First-principles data

The reaction [C5H7O2]* + Zr(NMe2)4 → NMe2* + [C5H7O2]Zr(NMe2)3* (Zr(NMe2)4 = tetrakis(dimethylamido)zirconium) at a full inhibitor layer of acetylacetone (enol) (bound by Hacac → C5H7O2* + ½ H2; 2.7 per nm²) on W (110), bare (1.48 nm² cell, gas at 10 Pa) was studied in transition-state theory on optB88-vdW//r²SCAN+rVV10 (remark: not checked against measurements; a higher saddle may lie on the way; with estimated vibrations), where its lg(k/s⁻¹) for the reaction starting from the adsorbed state, 250 °C equals -19.5.
The reaction [CHO2]* + MoO2Cl2 → Cl* + [CHO2]MoO2Cl at a full inhibitor layer of HCOOH (bound by HCOOH + NH2* → CHO2* + NH3; 4.3 per nm²), less one molecule per cell, on a-Si₃N₄ slab terminated by NH₂ (4.3 nm⁻²) and NH (4.3 nm⁻²) (1.16 nm² cell, gas at 10 Pa) was studied in transition-state theory on optB88-vdW//r²SCAN+rVV10 (remark: not checked against measurements; an unconfirmed saddle; its edge-sharing tetrahedra may be unusually reactive; one patch of a glass that a learned potential made; the slab has a lower form; with estimated vibrations), where its lg(k/s⁻¹) for the reaction starting from the adsorbed state, 400 °C equals 0.5.
Within transition-state theory on rev-vdW-DF2//r²SCAN+rVV10, the reaction O-[C4H12NSi]* + MoO2Br2 → O-MoOBr2(O[C4H12NSi])* at a full inhibitor layer of bis(dimethylamino)dimethylsilane (bound by SiMe2(NMe2)2 + H* → SiC4H12N* + C2H7N; 2.1 per nm²), less one molecule per cell, on amorphous SiO2 with 4.1 OH per nm² (1.45 nm² cell, gas at 10 Pa) (remark: not checked against measurements; an unconfirmed saddle; one patch of a glass that a learned potential made; the reference layer relaxed to a lower form; the slab has a lower form; with estimated vibrations) is found to have a lg(k/s⁻¹) for the reaction starting from the adsorbed state, 400 °C of 0.1.
The reaction aniline → NHPh* + H* (by N-H scission) on hydroxylated monoclinic HfO2(-111), with 2.3 terminal OH and 2.3 bridging OH per nm² (1.31 nm² cell, gas at 10 Pa) was studied in transition-state theory on optB88-vdW//r²SCAN+rVV10 (remark: r2SCAN+rVV10 missed its lab check on sticking probabilities; the adsorbed and transition states count from slightly different forms of the surface; the reference surface relaxed to a lower form; the surface rearranged as it relaxed; with estimated vibrations), where its lg(k/s⁻¹) for the reaction starting from the adsorbed state, 250 °C equals 4.8.
Within transition-state theory on optB88-vdW//r²SCAN+rVV10, the reaction MoO2Cl2 → MoO2Cl2* (between the inhibitors) at a full inhibitor layer of ethanethiol (bound by EtSH → C2H5S* + ½ H2; 5.9 per nm²), less one molecule per cell, on bare Mo(110) (1.54 nm² cell, gas at 10 Pa) (remark: not checked against measurements; from a constrained structure, not a true saddle; the adsorbed precursor is ionized, so this holds only at about one per cell; the top may be a constrained point on the way into the layer; with estimated vibrations) is found to have a lg(k/s⁻¹) for the reaction starting from the adsorbed state, 400 °C of 12.2.
The reaction SiH3Me → SiH2Me* + H* (SiH3Me = methylsilane) on amorphous Al₂O₃ surface bearing 7.2 OH groups per nm² (1.11 nm² cell, gas at 10 Pa) was studied in transition-state theory on optB88-vdW//r²SCAN+rVV10 (remark: r2SCAN+rVV10 missed its lab check on sticking probabilities; includes a surface proton's move; one patch of a glass that a learned potential made; the slab has a lower form; with estimated vibrations), where its lg(k/s⁻¹) for the reaction starting from the adsorbed state, 250 °C equals 0.4.
Within transition-state theory on optB88-vdW//r²SCAN+rVV10, the reaction benzaldehyde → C7H6O* (in which its C bonds to the surface's N) on bare TiN(100) slab (1.16 nm² cell, gas at 10 Pa) (remark: r2SCAN+rVV10 missed its lab check on sticking probabilities) is found to have a lg(k/s⁻¹) for the reaction starting from the adsorbed state, 250 °C of 3.7.
Within transition-state theory on optB88-vdW//r²SCAN+rVV10, the reaction O-[C6H11]* + HfCl4 → O-HfCl3* + [C6H11]Cl at a full inhibitor layer of 3-hexyne (bound by hexyne + H* → C6H11*; 2.7 per nm²), less one molecule per cell, on amorphous TiO2 with 4.1 OH per nm² (1.46 nm² cell, gas at 10 Pa) (remark: not checked against measurements; from a constrained structure, not a true saddle; one patch of a glass that a learned potential made; with estimated vibrations) is found to have a lg(k/s⁻¹) for the reaction starting from the adsorbed state, 250 °C of -6.2.
The reaction [C4H9S]* + Ru(tmm)(CO)3 → [C4H9S]Ru(tmm)(CO)2* + CO (Ru(tmm)(CO)3 = tricarbonyl(trimethylenemethane)ruthenium) at a full inhibitor layer of butanethiol (bound by BuSH → C4H9S* + ½ H2; 5.7 per nm²) on Ru (0001), bare (1.57 nm² cell, gas at 10 Pa) was studied in transition-state theory on optB88-vdW//r²SCAN+rVV10 (remark: not checked against measurements; from a constrained structure, not a true saddle; with estimated vibrations), where its lg(k/s⁻¹) for the reaction starting from the adsorbed state, 250 °C equals -51.4.
The reaction Si-H* + HfCp(NMe2)3 → Si-NMe2* + HfH(C5H5)(NMe2)2 (HfCp(NMe2)3 = (cyclopentadienyl)tris(dimethylamido)hafnium) on Si(100)-(2×1) with two H per dimer, one on each dimer atom (1.18 nm² cell, gas at 10 Pa) was studied in transition-state theory on HSE06-D3(BJ)//r²SCAN+rVV10 (remark: r2SCAN+rVV10 missed its lab check on sticking probabilities; a lower path may exist; with estimated vibrations), where its lg(k/s⁻¹) for the reaction starting from the adsorbed state, 250 °C equals 1.8.
The reaction C3H9Si* + H2O → C3H10OSi + H* at a full inhibitor layer of (dimethylamino)trimethylsilane (bound by SiMe3(NMe2) + H* → SiC3H9* + C2H7N; 3.9 per nm²) on amorphous Ta₂O₅ surface bearing 4.7 OH groups per nm² (1.27 nm² cell, gas at 10 Pa) was studied in transition-state theory on optB88-vdW//r²SCAN+rVV10 (remark: r2SCAN+rVV10 missed its lab check on layers' densities and losses; a higher saddle may lie on the way; one patch of a glass that a learned potential made; the slab has a lower form; with estimated vibrations), where its lg(k/s⁻¹) for the reaction starting from the adsorbed state, 250 °C equals -3.2.
Within transition-state theory on rev-vdW-DF2//r²SCAN+rVV10, the reaction [C8H17S]* + Hf(NMe2)4 → NMe2* + [C8H17S]Hf(NMe2)3 (Hf(NMe2)4 = tetrakis(dimethylamido)hafnium) at a full inhibitor layer of 1-octanethiol (bound by OctSH → C8H17S* + ½ H2; 6.1 per nm²), less one molecule per cell, on Cu (111), bare (1.48 nm² cell, gas at 10 Pa) (remark: not checked against measurements; from a constrained structure, not a true saddle; with estimated vibrations) is found to have a lg(k/s⁻¹) for the reaction starting from the adsorbed state, 250 °C of -49.6.